DFT results

Q: What does transition-state theory on rev-vdW-DF2//r2SCAN+rVV10 (no better than guessing on published processes) give for the initial uptake of bis(acetylacetonato)dioxomolybdenum with no inhibitor on clean Mo(110) surface versus an a-TiO2 surface with 4.1 OH groups per nm² (gas-phase precursor at a pressure of 10 Pa) (remark: this method missed its lab check on sticking probabilities; first steps on ideal surfaces, not a film's selectivity; one patch of a glass that a learned potential made; this approach missed its lab check on selectivity; uptake on Mo(110) may be too high)?
A: The log10 of the ratio of the uptake rate on Mo(110) to that on TiO2 at 150 °C is 0.6, the log10 of the ratio of the uptake rate on Mo(110) to that on TiO2 at 250 °C is 1.9 and the log10 of the ratio of the uptake rate on Mo(110) to that on TiO2 at 350 °C is 2.8.